First-principles data

compound  space group  method  result
Eu2ZnSi2O7  P-421m, no. 113  r²SCAN  EFG tensor eigenvalue Vzz for Eu -11.8 ×10²¹ V/m²; Eu quadrupolar asymmetry parameter ηQ 0.03; absolute value of the nuclear quadrupole coupling constant of europium 258 MHz; maximum europium nuclear quadrupole resonance (NQR) frequency 77.5 MHz; EFG tensor eigenvalue Vzz for Zn 3.67 ×10²¹ V/m²; Zn quadrupolar asymmetry parameter ηQ 0.00
Hg2GeSiP4  I-4, no. 82  r²SCAN  mean Bader atomic volume of mercury 24.8 Å³; mean Bader atomic volume of germanium 16.7 Å³; mean Bader atomic volume of silicon 9.1 Å³; mean Bader atomic volume of phosphorus 24.7 Å³
FePdP6  C2/m, no. 12  r²SCAN  absorptance averaged over the solar spectrum in the opaque limit 54 %; visible light transmittance of a 10 nm film 21 %; energy width ΔE of the hyperbolic window 0.00 eV; average interband ε₂ between 800 and 2500 nm 3.8
Ca2PtAu3Sn4  P-4m2, no. 115  r²SCAN  Ca-3d N(EF) per eV per Ca atom 0.35; Pt-5d N(EF) per eV per Pt atom 0.40; Au-5d N(EF) per eV per Au atom 0.10; Sn-5s N(EF) per eV per Sn atom 0.082; Sn-5p N(EF) per eV per Sn atom 0.49
LiPaMoO4  C2/m, no. 12  r2SCAN+U  electron m* (∥ b) 3.2 m_0; me* at 11° from a 7.0 m_0; effective electron mass at 11° to the ab-plane normal 14 m_0
Au2SiS3  Cmc21, no. 36  r2SCAN+rVV10  electron effective mass parallel to the layers 0.67 m_0; me* (DOS) 0.85 m_0; conduction band effective density of states Nc at 300 K 2e+19 per cm³; gap to the next-higher conduction band 0.91 eV; hole effective mass mh* 0.65 m_0; mh* (∥ layers) 0.65 m_0
Ba(NH3)2Se2  P-1, no. 2  r2SCAN+rVV10  calculated Eg (direct) 2.01 eV
KCr2SnO8  P1, no. 1  r2SCAN+U shifted to the HSE06 gap  calculated absorption onset relative to the band gap 0.02 eV; direct absorption edge (α = 10 μm⁻¹) 1.88 eV; linear absorption coefficient (direct transitions, 589 nm) 20 per μm; ideal solar cell efficiency η (thickness L = 0.5 μm, direct absorption) 16.6 %
CsAuNpS3  Cmcm, no. 63  r2SCAN+rVV10  m(Au) -0.04 μ_B; m(Np) 3.00 μ_B
TaZnGaAl  I-4m2, no. 119  r²SCAN  density of states at the Fermi level 0.30 per eV per atom
Zr5NbFe4  P4/mmm, no. 123  r²SCAN  plasma energy 3.30 eV; rms electron group velocity at EF 3.29 ×10⁵ m/s; ρ0 × λ 16.8 ×10⁻¹⁶ Ω m²; minimum plasma frequency 1.56 eV; maximum plasma frequency 3.89 eV; resistivity × MFP along the best axis 12.3 ×10⁻¹⁶ Ω m²
Cs4Au2O  C2/m  r²SCAN  energy spacing of the two uppermost valence bands 0.03 eV
Ta4MoCr  P4/mmm, no. 123  r²SCAN  real permittivity ε′ at 633 nm 2.5; Im(ε) at 633 nm 24
YAgGa2  Cmcm, no. 63  r²SCAN  first-neighbor distance r(Ga–Ga) 2.53 Å; Ag–Ga nearest-neighbor distance 2.75 Å; Y–Ga nearest-neighbor distance 3.02 Å
AcAmN2  R-3m  r²SCAN  product of resistivity and electron mean free path along the least favourable axis 65.6 ×10⁻¹⁶ Ω m²; degree of spin polarization of the current 87 %
MgAl  P4/mmm, no. 123  r²SCAN  density of states at the Fermi level 0.37 per eV per atom
In2SiF6  P-3m1, no. 164  r²SCAN  bandgap pressure coefficient αP -120 meV/GPa; calculated derivative of the band gap with respect to ln V 2.60 eV; calculated slope of the minimum direct gap vs. ln(V/V0) 0.46 eV; B 21.7 GPa
YPt3Al2  P63/mmc, no. 194  r²SCAN  N(EF) with SOC 0.27 per eV per atom; cohesive energy Ec including the spin-orbit interaction 5.68 eV atom⁻¹
SrCa4Au5  P4/mmm, no. 123  r²SCAN  energy width ΔE of the hyperbolic window 0.00 eV; average interband ε₂ between 800 and 2500 nm 4.6
europium manganite  Pnma, no. 62  r2SCAN+U  plasma energy 1.63 eV; rms electron group velocity at EF 1.01 ×10⁵ m/s; ρ0 × λ 27.1 ×10⁻¹⁶ Ω m²; minimum plasma frequency 1.54 eV; maximum plasma frequency 1.69 eV; resistivity × MFP along the best axis 26.6 ×10⁻¹⁶ Ω m²
Ca8As5P  I-4, no. 82  r2SCAN+rVV10  mean Bader atomic volume of calcium 14.4 Å³; mean Bader atomic volume of arsenic 38.9 Å³; mean Bader atomic volume of phosphorus 37.2 Å³
Ni2ZrIn  Pmma, no. 51  r²SCAN  imaginary part of the interband dielectric function at 3 eV 15; imaginary part of the interband dielectric function at 5 eV 8.1
BiCuPtSe3  P212121  r²SCAN  effective hole mass parallel to b 0.41 m_0; effective mass of holes in the c direction 0.97 m_0; mh* (∥ a) 2.0 m_0
C12H10Br4Hg2N4  P-1, no. 2  r2SCAN+rVV10  C–H nearest-neighbor distance 1.08 Å; C–N nearest-neighbor distance 1.29 Å; Hg–N nearest-neighbor distance 2.30 Å; Hg–Br nearest-neighbor distance 2.52 Å